DFT results

According to HSEsol, trigonal VInCaF₆ [P312] has a bulk modulus of 33 GPa.
At the DFT (PBEsol) level, orthorhombic PdNi₂Sc₉ [Immm] shows a bulk modulus of 72 GPa.